DFT results

Crystal & Symmetry & Method & Result \\
\hline
Li₃VO₄·8H₂O & P1 & r2SCAN+rVV10 & average volume of lithium atoms by Bader partitioning 3.1 Å^3; average volume of vanadium atoms by Bader partitioning 7.7 Å^3; average volume of oxygen atoms by Bader partitioning 18.8 Å^3; average volume of hydrogen atoms by Bader partitioning 1.6 Å^3 \\
Y₂ZrPd₉ & P4/mmm & DFT-r2SCAN & average volume of yttrium atoms by Bader partitioning 13.2 Å^3; average volume of zirconium atoms by Bader partitioning 12.5 Å^3; average volume of palladium atoms by Bader partitioning 18.0 Å^3 \\
monoclinic Li₂V₂(PO₄)₃ & - & r2SCAN+U & average volume of lithium atoms by Bader partitioning 3.2 Å^3; average volume of vanadium atoms by Bader partitioning 7.4 Å^3; average volume of phosphorus atoms by Bader partitioning 2.8 Å^3; average volume of oxygen atoms by Bader partitioning 15.8 Å^3 \\
NbVPd₁₄ & P4/mmm & DFT-r2SCAN & average volume of niobium atoms by Bader partitioning 12.2 Å^3; average volume of vanadium atoms by Bader partitioning 9.9 Å^3; average volume of palladium atoms by Bader partitioning 15.5 Å^3 \\
LaNiIn₃ & Pnma & DFT-r2SCAN & average volume of lanthanum atoms by Bader partitioning 24.8 Å^3; average volume of nickel atoms by Bader partitioning 16.6 Å^3; average volume of indium atoms by Bader partitioning 24.5 Å^3 \\
Y3Zn3Sn2 & Cmcm & DFT-r2SCAN & average volume of yttrium atoms by Bader partitioning 17.9 Å^3; average volume of zinc atoms by Bader partitioning 22.3 Å^3; average volume of tin atoms by Bader partitioning 31.1 Å^3 \\
LaHfB₄ & P6/mmm & DFT-r2SCAN & average volume of lanthanum atoms by Bader partitioning 19.2 Å^3; average volume of hafnium atoms by Bader partitioning 11.3 Å^3; average volume of boron atoms by Bader partitioning 10.0 Å^3 \\
V₅W₅Mo₂ & C2/m & DFT-r2SCAN & average volume of vanadium atoms by Bader partitioning 10.8 Å^3; average volume of tungsten atoms by Bader partitioning 18.1 Å^3; average volume of molybdenum atoms by Bader partitioning 16.2 Å^3 \\